Simulation summary

1. Nb₂TiN₃ [Immm], -1.5% biaxial strain parallel to (100): DFT-r2SCAN maximum distance from Nb to its first-shell neighbors 2.226 Å, εzz (z normal to the (100) plane) 1.264 %
2. BaNi₄O₇ [P6₃/m]: DFT-HSE06 theoretical Eg 0.0 eV
3. AgAuZnSiTe4 [I-4]: SCAN+rVV10 formation energy from the elements -0.1 eV/atom
4. Ag2AsOF5 [Imm2], +2% biaxial strain in the (001) plane: DFT-PBEsol cell volume per atom 17 Å3/atom
5. LiZr₃C₂ [P6₃/mmc]: PET-OMat-S (machine-learned potential) formation energy from the elements -0.6 eV/atom
6. CsLuCdS₃ [Cmcm]: MACE-MPA-0 (machine-learned potential) (remark: without LO-TO splitting) maximum zone-center phonon frequency (no LO-TO splitting) 301 cm⁻¹
7. Ca₂AuO₂Cl [R3̄m], -1% biaxial strain parallel to (0001): DFT (LDA) electron effective mass m* 0.48 m_e
8. Hg₂ZnSeTe₂ [P3m1], under 6 GPa: r²SCAN+D3(BJ) cell volume per atom 28 Å3/atom
9. Ga₂Se₂Te [I4₁md]: DFT-HSE06 theoretical Eg 2.7 eV
10. Zn₄P₆N₁₂S [I4̄3m], uniaxially strained by -4.5% along [111], zero transverse strain: DFT-HSE06 (remark: doubtful) mh* (harmonic average over directions) 1.819 m_e
11. Hf₂TiSi₂ [C2/m]: DFT-PBEsol minimum optical phonon frequency ω_min at the Γ point (imaginary modes negative) 86.99 cm⁻¹
12. barium copper sulfide fluoride [P4/nmm]: PBE0 theoretical Eg 3.5 eV [measured: band gap = 3.2 eV (P4/nmm, 298 K, bulk, undoped)]
13. In₅GaP₆ [P3m1]: DFT-PBEsol formation energy from the elements -0.2 eV/atom
14. Hg₃Mg₄S₃Te₄ [R3m]: HLE16 theoretical min. direct gap 0.210 eV
15. CuFe3PtNi [Pm]: vdW-DF2 density of states within about 0.2 eV of the Fermi energy 0.813 states/eV per atom, degree of spin polarisation around EF -57.28 %, highest spin moment of any atom 2.676 μB
16. ZrCo₃Al₂ [P4/mmm]: DFT-PBEsol compression modulus 179 GPa
17. WRe2S6 [P-6m2]: BEEF-vdW cell volume per atom 20 Å3/atom
18. Zn2InAs2 [I4/mmm]: PET-OMAD-S (machine-learned potential) (remark: without LO-TO splitting) maximum zone-center phonon frequency (no LO-TO splitting) 191 cm⁻¹
19. Cs₂KMoF₆ [Fm3̄m]: optPBE-vdW net magnetic moment μ 0.3 Bohr magnetons per atom
20. KBr3 [R-3m]: DFT-HSE06 theoretical Eg 3.3 eV
21. MnRhAsO [Pmmn], AFM ↑↑↓↓: DFT (LDA) (remark: doubtful) energy relative to the ferromagnetically initialized state -41.29 meV per Mn atom
22. In5As2P2Sb [P1], P1 order with 56% unlike pairs: GFN1-xTB (tight binding) cell volume per atom 28 Å3/atom
23. Co₂AgCuAl₆ [P3m1]: AM05 cell volume per atom 15 Å3/atom
24. Eu₃Fe₂O₅ [C2/m]: PBE+U theoretical k-mesh bandgap (can be wider than the actual bandgap, values under 0.1 eV given as 0) 0.29 eV
25. Ag₅Zn₄Al [P4/mmm]: DFT-HSE06 (remark: doubtful: it includes the strain energy of another functional's geometry) formation energy from the elements -0.1 eV/atom
26. Ga₇AlTe₃Se₅ [P3m1], -1.5% biaxial strain parallel to (0001): MACE-MPA-0+D3(BJ) (machine-learned potential) cell volume per atom 26 Å3/atom
27. CaB4O7 [Cmcm]: DFT-HSE06 theoretical Eg 8.7 eV
28. ordered InBr₀.₈I₀.₂ [C2/m], under +2.4% shear between [001] and [010]: DFT-r2SCAN mean nearest-neighbour distance 3.224 Å, shortest center-to-vertex distance in the I coordination polyhedron 3.459 Å, maximum distance from I to its first-shell neighbors 3.527 Å
29. Ru₃Pd₃Al₅Sn [Cmm2], +1% biaxial strain parallel to (001): MACE-MPA-0 (machine-learned potential) cell volume per atom 15 Å3/atom
30. PbScAuSe3 [P21/m], on the lattice of BaScAuSe3: MS1 density of states within about 0.4 eV of the Fermi energy 0.160 states/eV per atom
31. Ti3Ag3Au [Cmmm]: DFT-PBEsol density ρ 9.609 g cm⁻³, mean nearest-neighbour distance 2.748 Å, lattice parameter along the a axis 4.686 Å, b 20.90 Å, c 4.687 Å
32. IrNi₅CuPd [Immm]: MACE-MPA-0 (machine-learned potential) formation energy from the elements 0.0 eV/atom